r²SCAN+rVV10 predicts that NbVO5 in Pnma, No. 62 (remark: doubtful: it includes the strain energy of another functional's geometry) has a ΔEf of -2.72 eV per atom.
revTPSS predicts that Ca6SnSiO2 in Fm-3m, No. 225 (remark: doubtful: it includes the strain energy of another functional's geometry) has a ΔEf of -1.61 eV per atom.
HSE06 gives Fe2NiGa inverse Heusler alloy (remark: doubtful: it includes the strain energy of another functional's geometry) a ΔEf of -0.18 eV per atom.
PBEsol predicts that Mn12Ge2SnSi in Fm-3, No. 202 has a ΔEf of -0.07 eV per atom.
MS0 gives HfTe in P4/nmm, No. 129 (remark: doubtful: it includes the strain energy of another functional's geometry) a ΔEf of -0.70 eV per atom.
r²SCAN+D3(BJ)-ATM gives Bi3InSe6 in Cmc21, No. 36 a ΔEf of -0.43 eV per atom.
PET-MAD-S 1.6+D3(BJ) (machine-learned potential) gives ZrTe in P4/nmm, No. 129 a ΔEf of -1.07 eV per atom.
r2SCAN gives Ge2Mg2Se2STe in Cm, No. 8 a ΔEf of -0.70 eV per atom.
AM05 gives Ta3NbAs4Se4 in C2, No. 5 (remark: doubtful: it includes the strain energy of another functional's geometry) a ΔEf of -0.56 eV per atom.
GAM predicts that CdGa4O7 in C2/c, No. 15 (remark: doubtful: it includes the strain energy of another functional's geometry) has a ΔEf of -1.62 eV per atom.
PBEsol predicts that Hf3N in R-3c, No. 167 has a ΔEf of -1.01 eV per atom.
PET-OMat-S (machine-learned potential) gives ScCuSSe in C2/m, No. 12 a ΔEf of -1.20 eV per atom.
SOGGA gives TaCoNiAl in F-43m, No. 216 (remark: doubtful: it includes the strain energy of another functional's geometry) a ΔEf of -0.44 eV per atom.
r2SCAN predicts that AlB2N2P in I-4m2, No. 119 has a ΔEf of -0.69 eV per atom.
HSE06 predicts that Ta2W2VC5 in I4/mmm, No. 139 (remark: doubtful: it includes the strain energy of another functional's geometry) has a ΔEf of -0.28 eV per atom.
SevenNet-l3i5 (machine-learned potential) gives BeHg4Te5 in I-4, No. 82 a ΔEf of -0.21 eV per atom.
r2SCAN predicts that Hf2WTiO8 in Immm, No. 71 has a ΔEf of -3.14 eV per atom.
PBEsol gives Mn3SiGe in R-3m, No. 166 a ΔEf of -0.23 eV per atom.
r²SCAN+SOC predicts that Ba2CuZn7 in P-4m2, No. 115 has a ΔEf of -0.16 eV per atom.
AM05 gives Sc2Mn2CoAl in C2/m (remark: doubtful: it includes the strain energy of another functional's geometry) a ΔEf of -0.27 eV per atom.
Measurements on PtTe2 (P-3m1) find a formation enthalpy of -14 kcal/mol (298 K). PET-OMAD-S (machine-learned potential) predicts that PtTe2 in P63mc, No. 186 (remark: doubtful: it includes the strain energy of another functional's geometry) has a ΔEf of -0.34 eV per atom.
TM gives SrScCuSeTe2 in Cmcm (remark: doubtful: it includes the strain energy of another functional's geometry) a ΔEf of -1.27 eV per atom.
HSE06 predicts that Ti4NbRu5 in P4/mmm (remark: doubtful: it includes the strain energy of another functional's geometry) has a ΔEf of -0.88 eV per atom.
LDA predicts that IrRhZnSi in F-43m, No. 216 (remark: doubtful: it includes the strain energy of another functional's geometry) has a ΔEf of -0.61 eV per atom.
MACE-MPA-0 (machine-learned potential) gives TaH2 in Fm-3m a ΔEf of -0.18 eV per atom.
r²SCAN+D3(BJ)-ATM predicts that a 2D form of ZrSnS3Se in Pmn21, No. 31 (1 layer) has a ΔEf of -1.06 eV per atom.
HSE06+D3(BJ) gives Hf4S7Se in Cm (remark: doubtful: it includes the strain energy of another functional's geometry) a ΔEf of -1.83 eV per atom.
HSE06 predicts that Co4NiAg3 in Cmmm (remark: doubtful: it includes the strain energy of another functional's geometry) has a ΔEf of 0.20 eV per atom.
optB88-vdW predicts that BaPtGaSnGe in Aem2, No. 39 (remark: doubtful: it includes the strain energy of another functional's geometry) has a ΔEf of -0.70 eV per atom.
LDA gives Au8In in I4/mmm (remark: doubtful: it includes the strain energy of another functional's geometry) a ΔEf of -0.05 eV per atom.
LDA predicts that VMoSi in P-62m, No. 189 (remark: doubtful: it includes the strain energy of another functional's geometry) has a ΔEf of -0.43 eV per atom.
r²SCAN+D3(BJ) gives ordered HfSe1.2Te0.8 in Cm, No. 8 a ΔEf of -1.31 eV per atom.